First-principles data

LaAc (P4/mmm) by DFT (PBEsol) (remark: doubtful: the cell and its end members may not have kept one structure) -> ΔE_mix vs. Fm-3m Ac and Fm-3m La 8.360 meV per atom